DFT results

* an O vacancy near the interface of Al2O3 on In-terminated InP(001), 4.6 Å into the amorphous Al2O3 from interface 1, the upper cation-terminated (001) face of InP against Al2O3, at a site bonded to 3 Al: TASK (remark: one site in one model; shallow levels aren't counted; a charge may be bound only by the small cell; a lower structure may be missing) stable charge across the gap of InP 2 e